Q: What does GGA-PBEsol give for hafnium germanate (HfGeO4) in Cmmm, #65 (-2.4% isotropic strain within the (010) plane)?
A: The static dielectric constant is 21.2.

Task: estimate the GGA-PBE result for wurtzite CdS in P63mc (-2.4% biaxial strain in the (0001) plane, other dimensions held) (remark: doubtful).
Answer: static dielectric constant 9.3
Experimentally, unstrained CdS (P63mc) has a static permittivity of 8.7 (300 K).

Q: What does GGA-PBEsol give for fluorite calcium difluoride (+3% uniaxial strain parallel to [001])?
A: The static dielectric constant is 8.3.
As measured, unstrained CaF2 (Fm-3m) has a static permittivity of 6.92 (single crystal, at about 100 Hz).

Q: What does GGA-PBE give for calcium carbodiimide (CaCN2) in R-3m, #166?
A: The static dielectric constant is 8.4.